| compound | space group | system | method | remark | average electron speed at the Fermi level [10⁵ m/s] |
|---|---|---|---|---|---|
| BaGe | Cmcm | on the lattice of BaPb | DFT-LDA | doubtful | 4.723 |